Computed values

crystal	space group	theory	atomic volume [A^3/atom]
GdYSiO5	P21/c	DFT-HSE06	12.7